W2MoO9 (space group Cmmm), +1.6% biaxial strain in the (100) plane | PBE | volume 15.8 Å³/atom
Co3In4Ga3 (space group Im-3m) | PBE | formation energy 0.00 eV/atom
BrI2Tl3 (space group P4/mmm, #123) | LDA | lowest optical phonon at the zone centre (negative if imaginary) 17.13 cm⁻¹
wurtzite ZnSe (space group P63mc) | HSE06@PBE | calculated band gap 2.41 eV; vs expt.: band gap 2.8 eV (wurtzite, 0 K, direct)
Y3InC (yttrium indium carbide) (space group Pm-3m, #221), (110) in-plane biaxial strain of +1.2% | PET-OMat-S (machine-learned potential) | lowest optical phonon at the zone centre (negative if imaginary) 89.59 cm⁻¹
AgSe3 (space group P4/mmm) | PBE+D3(BJ) | volume 21.5 Å³/atom
PbMgSSe (space group P4/mmm) | LDA (remark: doubtful; without LO-TO splitting) | highest zone-center phonon frequency 174 cm-1
Ag3Cu3Sn2 (space group R-3m) | MACE-MPA-0 (machine-learned potential) | volume 17.1 Å³/atom
CO6Si2 (space group C2, #5) | PBE | formation energy -2.05 eV/atom
ZrRuN2 (space group P4/mmm) | r2SCAN | formation energy -0.72 eV/atom
ZrTi3O8 (zirconium titanium oxide) (space group Immm, #71), (001) in-plane biaxial strain of +1% | GFN1-xTB (tight binding) | hole mass (harmonic mean over directions) 0.867 m_e | energy relative to the unstrained cell 2.265 meV/atom | mean in-plane stress, positive in tension 3.661 GPa
YSc3O6 (yttrium scandium oxide) (space group R3, #146), uniaxial [0001] strain of +1.6% | PBE | mean electron effective mass 1.59 m_e